DFT results

## VFe5Sn2Ge2 in Cm
DFT (PBE) results
magnetic moment per atom: 0.9 μB/atom

## Co₂Cu₂Al in Imm2, no. 44, -1.5% strain along [100], no Poisson relaxation
WC results
magnetic moment per atom: 0.5 μB/atom

## CuCo in R-3m
r2SCAN meta-GGA results
magnetic moment per atom: 0.9 μB/atom

## HfZr2VN4 in Pmm2
HSE06 hybrid DFT results
magnetic moment per atom: 0.3 μB/atom

## WVS₄ in P6̄m2, no. 187, applied [0001]–[112̄0] shear of +1.5%
DFT (PBEsol) results
magnetic moment per atom: 0.1 μB/atom

## CoPtCu in P3m1, no. 156
revPBE results
magnetic moment per atom: 0.6 μB/atom

## Mn₂ZrPbO₆ in R3, no. 146
DFT (PBE) results
magnetic moment per atom: 0.2 μB/atom

## NaSmS₂ in P4/mmm, no. 123
DFT (PBE) results
magnetic moment per atom: 1.2 μB/atom

## strontium manganite in Pm3̄m, no. 221
DFT (PBEsol) results
magnetic moment per atom: 0.0 μB/atom

## Zr₃Mo₂CrN₆ in P3m1, no. 156
HSE06 hybrid DFT results
remark: not the ground state
magnetic moment per atom: 0.2 μB/atom

## NiAs-type chromium(II) selenide
DFT-LDA results
remark: not the ground state
magnetic moment per atom: 1.9 μB/atom

## In3V5O14 in P31m
r2SCAN meta-GGA results
magnetic moment per atom: 0.0 μB/atom

## κ-AlCo₃C in Pm3̄m, no. 221, in the unit cell of MgCo₃C
DFT (PBE) results
magnetic moment per atom: 0.0 μB/atom

## Sr₂ScReO₆ in Fm3̄m, no. 225
DFT (PBEsol) results
remark: doubtful
magnetic moment per atom: 0.1 μB/atom

## V2Co21B6 in Fm-3m
DFT (PBE) results
magnetic moment per atom: 0.6 μB/atom

## Bi₂FeAlO₆ in R3, no. 146
SCAN results
magnetic moment per atom: 0.5 μB/atom